First-principles data

- α-quartz SiO2, F_O–H_i center, charge 0, atom: F with 1 Si at 1.59 Å, part of the defect: PBEsol ΔSCF on r2SCAN geometries (remark: such values missed their lab check, which had only other elements) F 1s XPS chemical shift vs. F on the O site (q = +1) -3.79 eV
- hydroxylated m-HfO2(-111) with terminal and bridging OH coverages of 2.3 and 2.3 nm⁻², F atom (bonded to B) of intact adsorbed BF3, areal coverage of 0.76 per square nanometer: PBEsol ΔSCF on r2SCAN+rVV10 geometries (remark: not checked against measurements) F 1s binding energy shift relative to F bonded to B in gas-phase BF3 -3.36 eV